Computed values

## Mg2CoZnCu2 (space group No. 12)
PET-OMat-S (machine-learned potential) results
transverse speed of sound in a polycrystal: 2.830 km/s
elastic Debye temperature: 385.7 K

## CaLaIrRuSn2 (space group Pmm2)
optB88-vdW results
volume: 24.3 Å³/atom

## As2O3 (arsenic trioxide) (space group No. 62)
rVV10 results
lowest optical phonon at the zone centre (negative if imaginary): -127.6 cm⁻¹

## Au3NbS3Te (space group No. 160)
HISS results
elastic Debye temperature: 184.1 K

## InGeCrF6 (space group No. 143)
r2SCAN+rVV10 results
remark: doubtful
lowest optical phonon at the zone centre (negative if imaginary): 56.78 cm⁻¹

## CuCd2AlSe4 (space group No. 121)
optB88-vdW results
electron effective mass: 0.09 m_e

## MgAs2O6 (space group No. 162), uniaxial ε_[11-20] = -2.4%, ε⊥ = 0
r²SCAN results
remark: doubtful: two programs disagree under PBEsol
energy relative to the unstrained cell: 7.148 meV/atom

## Ag2ZnI4 (silver tetraiodozincate) (space group No. 82)
DFT-LDA results
computed band gap: 1.87 eV

## BeZn3S2Se2 (space group No. 35)
HSE results
computed band gap: 3.27 eV

## Sn2Ge3C (space group No. 44)
GGA-PBEsol results
computed band gap: 0.00 eV

## Ga2Se2Te (space group No. 109), (110) biaxial strain, ε = -4.5%
GGA-PBEsol results
energy relative to the unstrained cell: 16.47 meV/atom
mean in-plane stress, positive in tension: -2.138 GPa

## Cs2Pb2I4ClBr (space group No. 38)
GGA-PBEsol results
mean electronic relative permittivity: 5.474
long-wavelength refractive index (mean over directions): 2.340